Computed values

We ran r2SCAN meta-GGA on the La3Mg–a-HfO2 interface (remark: a learned potential made the glass) and found that its Φ_m of the separated electrode is 2.73 eV.
When As2Se3(010) deposited on MoSe2(0001), coincidence cell 2 is calculated with r2SCAN+rVV10, the work of separation is 0.289 J/m2, the minimum interfacial distance is 3.28 Å and the interfacial dipole energy is -0.0123 eV.